Calculated properties

Compound, Theory, Remark, Ehrlich–Schwöbel barrier via atomic exchange (saddle-point energy at the step minus that on the terrace) [eV]
lone Co adatom at a square-microfaceted A step on Zr(0001), RPBE, the same calculation in r2SCAN+rVV10 missed its lab check on barriers; functionals disagree on its spin; the slab's magnetism may be an artefact, -0.059